Calculated properties

[DFT-PBE] ZnSnO3 (space group Pnma): energy relative to the R32 structure = 22.93 meV/atom